Calculations on the gas-phase reaction Hf(NMe2)(OH)3 → Hf(NMe2)(OH)2 + OH with CCSD(T)//PBE0-D3(BJ) (remark: not checked against measurements) yield a bond-breaking enthalpy at 298 K of 541.3 kJ mol⁻¹.

Calculations on the gas-phase reaction Ti(nPr)Cl3 → TiCl3 + nPr with ωB97M(2)//PBE0-D3(BJ) yield a bond-breaking enthalpy at 298 K of 216.9 kJ mol⁻¹.